{"formula": "K2SrCeTe4", "sg": "#10", "xc": "r2SCAN+rVV10", "occupied Te 5s band centre relative to the VBM [eV]": -9.63, "per-atom electron population of the occupied Te(5p) states": 4.9, "occupied Te 5p band centre relative to the VBM [eV]": -1.18}
{"formula": "Rb3NaU3Se8", "sg": "#12", "xc": "r2SCAN+rVV10", "occupied Se 4p band centre relative to the VBM [eV]": -2.43}
{"formula": "Cs2NaTlSb2", "sg": "#72", "xc": "r2SCAN+rVV10", "occupied Sb 5s band centre relative to the VBM [eV]": -8.24, "per-atom electron population of the occupied Sb(5p) states": 4.1, "occupied Sb 5p band centre relative to the VBM [eV]": -1.24}
{"formula": "K2MgSnCl6", "sg": "#14", "xc": "r2SCAN+rVV10", "occupied Cl 3p band centre relative to the VBM [eV]": -2.34}